{"formula": "Ag", "sg": "Fm-3m", "case": "free-standing 1.55 nm diameter [100] nanowire, 45 atoms per repeat, 300 K, current along the wire", "xc": "RPBE on rescaled r2SCAN geometries", "remark": "not checked against measurements", "ballistic conductance (Fermi level shifted by -0.2 eV) [G₀]": 15.8, "ballistic conductance (Fermi level shifted by -0.1 eV) [G₀]": 16.3, "ballistic conductance (Fermi level shifted by +0.1 eV) [G₀]": 19.6, "ballistic conductance (Fermi level shifted by +0.2 eV) [G₀]": 16.6}
{"formula": "IrAl", "sg": "No. 221", "case": "free-standing wire, 0.98 nm across and running along [110],, longitudinal transport at 300 K, one 24-atom Al12Ir12 unit per period", "xc": "RPBE on rescaled r2SCAN geometries", "remark": "not checked against measurements", "ballistic conductance [G₀]": 6.57, "ballistic conductance per cross-sectional area [×10¹⁵ S/m²]": 0.654, "ratio to the bulk's ballistic conductance per area": 2.03, "ratio to the bulk's conductivity (at the same constant relaxation time)": 1.30}
{"formula": "RhSi", "sg": "Pnma", "case": "free-standing 0.43 nm diameter [100] nanowire, 6 atoms per repeat, as Rh3Si3, 300 K, current along the wire", "xc": "RPBE on rescaled r2SCAN geometries", "remark": "not checked against measurements; partly reconstructed from the ideal cut", "ballistic conductance [G₀]": 1.00, "ballistic conductance per cross-sectional area [×10¹⁵ S/m²]": 0.513, "ratio to the bulk's ballistic conductance per area": 4.43, "ratio to the bulk's conductivity (at the same constant relaxation time)": 9.57}
{"formula": "Mo", "sg": "No. 229", "case": "free-standing wire, 2.11 nm across and running along [111],, longitudinal transport at 300 K, 61 atoms per period", "xc": "PBEsol on rescaled r2SCAN geometries", "remark": "not checked against measurements; the k-mesh may miscount a channel", "ballistic conductance (Fermi level shifted by -0.2 eV) [G₀]": 51.8, "ballistic conductance (Fermi level shifted by -0.1 eV) [G₀]": 49.9, "ballistic conductance (Fermi level shifted by +0.1 eV) [G₀]": 62.2, "ballistic conductance (Fermi level shifted by +0.2 eV) [G₀]": 69.7}
{"formula": "Mo2N", "sg": "No. 141", "case": "free-standing wire, 0.46 nm across and running along [100],, longitudinal transport at 300 K, one 6-atom Mo4N2 unit per period", "xc": "RPBE on rescaled r2SCAN geometries", "remark": "not checked against measurements; run without spin, though it may be magnetic", "ballistic conductance (Fermi level shifted by -0.2 eV) [G₀]": 2.96, "ballistic conductance (Fermi level shifted by -0.1 eV) [G₀]": 2.76, "ballistic conductance (Fermi level shifted by +0.1 eV) [G₀]": 1.99, "ballistic conductance (Fermi level shifted by +0.2 eV) [G₀]": 2.01}
{"formula": "TaN", "sg": "P-6m2", "case": "free-standing 1.07 nm diameter [0001] nanowire, 24 atoms per repeat, as Ta12N12, 300 K, current along the wire", "xc": "PBEsol on rescaled r2SCAN geometries", "remark": "not checked against measurements; functionals differ widely on its moments", "ballistic conductance (Fermi level shifted by -0.2 eV) [G₀]": 8.81, "ballistic conductance (Fermi level shifted by -0.1 eV) [G₀]": 9.67, "ballistic conductance (Fermi level shifted by +0.1 eV) [G₀]": 9.55, "ballistic conductance (Fermi level shifted by +0.2 eV) [G₀]": 8.59}
{"formula": "RuAl", "sg": "No. 221", "case": "free-standing wire, 0.57 nm across and running along [110],, longitudinal transport at 300 K, one 8-atom Al4Ru4 unit per period", "xc": "DFT (r2SCAN)", "remark": "not checked against measurements; magnetic here, unlike the bulk, perhaps spuriously; functionals differ widely on its moments; its moments gain little, and may vanish with more k-points", "ballistic conductance [G₀]": 2.81, "ballistic conductance per cross-sectional area [×10¹⁵ S/m²]": 0.865, "ratio to the bulk's ballistic conductance per area": 0.635, "ratio to the bulk's conductivity (at the same constant relaxation time)": 0.389, "share of the ballistic conductance in the majority spin channel [%]": 64}
{"formula": "MoSi2", "sg": "No. 139", "case": "free-standing wire, 1.65 nm across and running along [110],, longitudinal transport at 300 K, one 72-atom Mo24Si48 unit per period", "xc": "RPBE on rescaled r2SCAN geometries", "remark": "not checked against measurements; the k-mesh may miscount a channel", "ballistic conductance (Fermi level shifted by -0.2 eV) [G₀]": 6.14, "ballistic conductance (Fermi level shifted by -0.1 eV) [G₀]": 5.14, "ballistic conductance (Fermi level shifted by +0.1 eV) [G₀]": 6.08, "ballistic conductance (Fermi level shifted by +0.2 eV) [G₀]": 7.53}
{"formula": "RuSi", "sg": "No. 221", "case": "free-standing wire, 0.81 nm across and running along [100],, longitudinal transport at 300 K, one 12-atom Ru6Si6 unit per period", "xc": "PBEsol + non-self-consistent spin-orbit coupling on rescaled r2SCAN geometries", "remark": "not checked against measurements; functionals differ widely on its moments; its moments gain little, and may vanish with more k-points", "ballistic conductance [G₀]": 5.93, "ballistic conductance per cross-sectional area [×10¹⁵ S/m²]": 0.904, "ratio to the bulk's ballistic conductance per area": 2.06, "ratio to the bulk's conductivity (at the same constant relaxation time)": 0.727}
{"formula": "IrSi", "sg": "No. 62", "case": "free-standing wire, 0.58 nm across and running along [010],, longitudinal transport at 300 K, one 6-atom Ir3Si3 unit per period", "xc": "PBEsol on rescaled r2SCAN geometries", "remark": "not checked against measurements; its moments gain little, and may vanish with more k-points", "ballistic conductance (Fermi level shifted by -0.2 eV) [G₀]": 2.11, "ballistic conductance (Fermi level shifted by -0.1 eV) [G₀]": 2.14, "ballistic conductance (Fermi level shifted by +0.1 eV) [G₀]": 2.17, "ballistic conductance (Fermi level shifted by +0.2 eV) [G₀]": 2.80}
{"formula": "WSi2", "sg": "No. 139", "case": "free-standing wire, 1.06 nm across and running along [100],, longitudinal transport at 300 K, one 21-atom W7Si14 unit per period", "xc": "RPBE on rescaled r2SCAN geometries", "remark": "not checked against measurements; functionals differ widely on its moments; its moments gain little, and may vanish with more k-points", "ballistic conductance [G₀]": 4.42, "ballistic conductance per cross-sectional area [×10¹⁵ S/m²]": 0.383, "ratio to the bulk's ballistic conductance per area": 2.93, "ratio to the bulk's conductivity (at the same constant relaxation time)": 0.929}
{"formula": "CoSi", "sg": "No. 198", "case": "free-standing wire, 0.42 nm across and running along [111],, longitudinal transport at 300 K, one 10-atom Co5Si5 unit per period", "xc": "PBEsol on rescaled r2SCAN geometries", "remark": "not checked against measurements; partly reconstructed from the ideal cut; a lower magnetic state may have been missed", "ballistic conductance (Fermi level shifted by -0.2 eV) [G₀]": 1.61, "ballistic conductance (Fermi level shifted by -0.1 eV) [G₀]": 0.918, "ballistic conductance (Fermi level shifted by +0.1 eV) [G₀]": 1.53, "ballistic conductance (Fermi level shifted by +0.2 eV) [G₀]": 1.62}
{"formula": "Ta", "sg": "No. 229", "case": "free-standing wire, 0.57 nm across and running along [111],, longitudinal transport at 300 K, 4 atoms per period", "xc": "RPBE on rescaled r2SCAN geometries", "remark": "not checked against measurements; partly reconstructed from the ideal cut", "ballistic conductance [G₀]": 5.13, "ballistic conductance per cross-sectional area [×10¹⁵ S/m²]": 1.54, "ratio to the bulk's ballistic conductance per area": 0.914, "ratio to the bulk's conductivity (at the same constant relaxation time)": 1.05, "share of the ballistic conductance in the majority spin channel [%]": 44}
{"formula": "Co", "sg": "No. 194", "case": "free-standing wire, 0.87 nm across and running along [2-1-10],, longitudinal transport at 300 K, 14 atoms per period", "xc": "RPBE on rescaled PBEsol geometries", "remark": "not checked against measurements", "ballistic conductance [G₀]": 10.6, "ballistic conductance per cross-sectional area [×10¹⁵ S/m²]": 1.33, "ratio to the bulk's ballistic conductance per area": 1.25, "ratio to the bulk's conductivity (at the same constant relaxation time)": 1.26, "share of the ballistic conductance in the majority spin channel [%]": 42}
{"formula": "PtAl", "sg": "No. 198", "case": "free-standing wire, 1.2 nm across and running along [110],, longitudinal transport at 300 K, one 54-atom Al27Pt27 unit per period", "xc": "DFT (r2SCAN)", "remark": "not checked against measurements", "ballistic conductance [G₀]": 3.32, "ballistic conductance per cross-sectional area [×10¹⁵ S/m²]": 0.227, "ratio to the bulk's ballistic conductance per area": 1.16, "ratio to the bulk's conductivity (at the same constant relaxation time)": 0.432}
{"formula": "Rh", "sg": "No. 225", "case": "free-standing wire, 0.63 nm across and running along [110],, longitudinal transport at 300 K, 6 atoms per period", "xc": "RPBE on rescaled r2SCAN geometries", "remark": "not checked against measurements; functionals differ widely on its moments", "ballistic conductance [G₀]": 5.68, "ballistic conductance per cross-sectional area [×10¹⁵ S/m²]": 1.40, "ratio to the bulk's ballistic conductance per area": 0.619, "ratio to the bulk's conductivity (at the same constant relaxation time)": 0.331, "share of the ballistic conductance in the better-conducting spin channel [%]": 50}
{"formula": "W", "sg": "No. 229", "case": "free-standing wire, 0.86 nm across and running along [111],, longitudinal transport at 300 K, 10 atoms per period", "xc": "PBEsol on rescaled r2SCAN geometries", "remark": "not checked against measurements", "ballistic conductance [G₀]": 11.0, "ballistic conductance per cross-sectional area [×10¹⁵ S/m²]": 1.48, "ratio to the bulk's ballistic conductance per area": 1.55, "ratio to the bulk's conductivity (at the same constant relaxation time)": 0.899}
{"formula": "CoAl", "sg": "No. 221", "case": "free-standing wire, 0.85 nm across and running along [110],, longitudinal transport at 300 K, one 20-atom Al10Co10 unit per period", "xc": "DFT (PBEsol)", "remark": "not checked against measurements", "ballistic conductance [G₀]": 4.72, "ballistic conductance per cross-sectional area [×10¹⁵ S/m²]": 0.649, "ratio to the bulk's ballistic conductance per area": 1.49, "ratio to the bulk's conductivity (at the same constant relaxation time)": 0.586, "share of the ballistic conductance in the majority spin channel [%]": 62}
{"formula": "Nb", "sg": "No. 229", "case": "free-standing wire, 0.79 nm across and running along [100],, longitudinal transport at 300 K, 9 atoms per period", "xc": "RPBE on rescaled r2SCAN geometries", "remark": "not checked against measurements; functionals differ widely on its moments; the k-mesh may miscount a channel", "ballistic conductance [G₀]": 11.3, "ballistic conductance per cross-sectional area [×10¹⁵ S/m²]": 1.74, "ratio to the bulk's ballistic conductance per area": 0.921, "ratio to the bulk's conductivity (at the same constant relaxation time)": 0.743, "share of the ballistic conductance in the majority spin channel [%]": 37}
{"formula": "TiSi2", "sg": "Fddd", "case": "free-standing 1.21 nm diameter [100] nanowire, with a the shortest axis and c the longest, 39 atoms per repeat, as Ti13Si26, 300 K, current along the wire", "xc": "PBEsol on rescaled r2SCAN geometries", "remark": "not checked against measurements; partly reconstructed from the ideal cut", "ballistic conductance (Fermi level shifted by -0.2 eV) [G₀]": 5.87, "ballistic conductance (Fermi level shifted by -0.1 eV) [G₀]": 6.02, "ballistic conductance (Fermi level shifted by +0.1 eV) [G₀]": 4.57, "ballistic conductance (Fermi level shifted by +0.2 eV) [G₀]": 5.00}
{"formula": "Pt", "sg": "No. 225", "case": "free-standing wire, 0.86 nm across and running along [100],, longitudinal transport at 300 K, 15 atoms per period", "xc": "RPBE on rescaled PBEsol geometries", "remark": "not checked against measurements", "ballistic conductance [G₀]": 4.29, "ballistic conductance per cross-sectional area [×10¹⁵ S/m²]": 0.557, "ratio to the bulk's ballistic conductance per area": 0.270, "ratio to the bulk's conductivity (at the same constant relaxation time)": 0.0848, "share of the ballistic conductance in the majority spin channel [%]": 50}
{"formula": "Al", "sg": "No. 225", "case": "free-standing wire, 1 nm across and running along [110],, longitudinal transport at 300 K, 14 atoms per period", "xc": "PBEsol on rescaled r2SCAN geometries", "remark": "not checked against measurements", "ballistic conductance (Fermi level shifted by -0.2 eV) [G₀]": 16.0, "ballistic conductance (Fermi level shifted by -0.1 eV) [G₀]": 16.7, "ballistic conductance (Fermi level shifted by +0.1 eV) [G₀]": 16.3, "ballistic conductance (Fermi level shifted by +0.2 eV) [G₀]": 17.5}
{"formula": "WC", "sg": "No. 187", "case": "free-standing wire, 0.43 nm across and running along [2-1-10],, longitudinal transport at 300 K, one 4-atom W2C2 unit per period", "xc": "PBEsol on rescaled r2SCAN geometries", "remark": "not checked against measurements; partly reconstructed from the ideal cut", "ballistic conductance [G₀]": 3.00, "ballistic conductance per cross-sectional area [×10¹⁵ S/m²]": 1.63, "ratio to the bulk's ballistic conductance per area": 5.39, "ratio to the bulk's conductivity (at the same constant relaxation time)": 6.99}
{"formula": "CuAl2", "sg": "No. 140", "case": "free-standing wire, 1.35 nm across and running along [100],, longitudinal transport at 300 K, one 60-atom Al40Cu20 unit per period", "xc": "PBEsol on rescaled r2SCAN geometries", "remark": "not checked against measurements; partly reconstructed from the ideal cut; the k-mesh may miscount a channel", "ballistic conductance (Fermi level shifted by -0.2 eV) [G₀]": 8.47, "ballistic conductance (Fermi level shifted by -0.1 eV) [G₀]": 7.59, "ballistic conductance (Fermi level shifted by +0.1 eV) [G₀]": 9.19, "ballistic conductance (Fermi level shifted by +0.2 eV) [G₀]": 7.94}